Calculated properties

Formula; Symmetry; Case; Functional; Remark; Result
gaseous SnMe(NH2)2; -; name: diamido(methyl)tin; ωB97M-V//ωB97X-D3(BJ); -; "cation relaxation energy (E_relaxed − E_neutral geometry) -1.00 eV; E(anion, optimized) − E(anion, neutral geometry) -0.64 eV"
wurtzite GaN; P63mc; P on N's site, charge 0, C3v symmetry, local vibrational mode: the 2nd highest of 2, degenerate, in a phonon gap; RPBE at r2SCAN's lattice; its lab check passed, but had no case like this; harmonic frequency ω 472 cm-1
amorphous SiO2 with 4.1 OH per nm²; -; reaction O-H* + SiH2(NHtBu)2 → O-SiH(NHtBu)2* + H2 (first ligand exchange), 1.45 nm² cell; rev-vdW-DF2//r2SCAN+rVV10; "not checked against measurements; one patch of a glass that a learned potential made"; "adsorption energy prior to reaction (negative values indicate binding) -1.29 eV; reaction energy with reactants and products at infinite separation -1.89 eV; energy of the separated products relative to the separated reactants for the best site identified -2.07 eV; energy of reaction with all products still adsorbed, relative to the isolated reactants -1.96 eV; energy of desorption of the volatile reaction product 0.07 eV"
the reaction Pt(CO)2* → Pt(CO)* + CO* on Si-terminated PtSi(011) (axes b < a < c); -; -; r2SCAN+rVV10//rev-vdW-DF2; the same calculation in rev-vdW-DF2 missed its lab check; energy barrier for the surface reaction from the adsorbed initial state 0.75 eV
amorphous oxide with a metal composition of In:Ga:Zn = 3:2:1; -; "O atom (bonded to 1 In and 2 Ga; 2.52 Å from the defect) at an O vacancy (charge +2; the missing O was bonded to 2 In and 2 Ga; nearest metals In at 2.2 Å, Ga at 2.2 Å, Ga at 2.3 Å, In at 2.4 Å and In at 3.0 Å)"; r²SCAN; "such values missed their lab check; a learned potential made the glass; includes a lasting rearrangement of the glass"; "¹⁷O quadrupolar coupling constant C_Q 3.52 MHz; EFG asymmetry parameter η 0.32"
gaseous Mo(OH)4; -; name: tetrahydroxomolybdenum; r2SCAN-D4//ωB97X-D3(BJ); the singlet is spin-contaminated, so the true gap may differ much; relative electronic energy of the singlet (triplet = 0) 0.34 eV
the gas-phase protolysis SiHCl3 + HI → SiCl3I + H2; -; -; transition-state theory with Eckart tunneling on r2SCAN-D4//ωB97X-D3(BJ); the same calculation in ωB97M-V missed its lab check on rates; "log10 rate constant (cm3 molecule-1 s-1, 100 °C, high-P limit) -36.0; log10 rate constant (cm3 molecule-1 s-1, 200 °C, high-P limit) -31.2; log10 rate constant (cm3 molecule-1 s-1, 300 °C, high-P limit) -28.0; log10 rate constant (cm3 molecule-1 s-1, 400 °C, high-P limit) -25.7"
one Al interstitial in hydrogenated amorphous silicon carbide, a-SiC:H, at 42% H; -; averaged over the lowest-energy site in each cell; DD-PBE0 on r2SCAN geometries; "not checked against measurements; the glass is a bond-switching model; a charge between them is left out, as it didn't stay on the guest"; (+/3+) charge transition level above the VBM 0.28 eV